Q: What does r2SCAN meta-GGA give for the (001) surface plane of Bi₂CuO₄ (copper bismuth oxide) (space group P4/ncc)?
A: The ΔE_ads(OOH) at the r²SCAN level is 4.10 eV.